Calculated properties

| Compound | Space group | Method | Remark | Result |
|---|---|---|---|---|
| Ca2ZnSb2 | Cmc21 | r²SCAN + SOC | The undoped crystal's own electrons and holes change the coefficient by 10 μV/K or more up to 10¹⁸ per cm³ at 600 K and up to 10¹⁹ at 900 K, and the second set's often at heavier doping and lower temperature too. Those values, of which some even have their sign reversed, hang on the gap, and on giving electrons and holes the same relaxation time. r2SCAN usually makes a gap too narrow. HSE06 gives these bands a gap of 0.49 eV | σ/τ (undoped, 300 K) 0.0022 ×10¹⁸ per Ω m s; σ/τ (undoped, 600 K) 0.14 ×10¹⁸ per Ω m s; σ/τ (undoped, 900 K) 0.71 ×10¹⁸ per Ω m s |
| PtSnSe | Pca21 | HSE06 + SOC | - | σ/τ (undoped, 600 K) 0.013 ×10¹⁸ per Ω m s; σ/τ (undoped, 900 K) 0.24 ×10¹⁸ per Ω m s |
| Pt5GaP | P4/mmm | HSE06 + SOC | - | conductivity-to-relaxation-time ratio (undoped, a direction, 300 K) 140 ×10¹⁸ per Ω m s; conductivity-to-relaxation-time ratio (undoped, a direction, 600 K) 150 ×10¹⁸ per Ω m s; conductivity-to-relaxation-time ratio (undoped, a direction, 900 K) 150 ×10¹⁸ per Ω m s; relaxation-time-normalized electrical conductivity of the undoped crystal parallel to the c axis at 300 K 230 ×10¹⁸ per Ω m s; relaxation-time-normalized electrical conductivity of the undoped crystal parallel to the c axis at 600 K 230 ×10¹⁸ per Ω m s; relaxation-time-normalized electrical conductivity of the undoped crystal parallel to the c axis at 900 K 230 ×10¹⁸ per Ω m s |
| BiSbS3 | Pnma | HSE06 + SOC | - | conductivity-to-relaxation-time ratio (undoped, a direction, 900 K) 0.0022 ×10¹⁸ per Ω m s; relaxation-time-normalized electrical conductivity of the undoped crystal parallel to the b axis at 900 K 0.0038 ×10¹⁸ per Ω m s; relaxation-time-normalized electrical conductivity of the undoped crystal parallel to the c axis at 900 K 0.00090 ×10¹⁸ per Ω m s |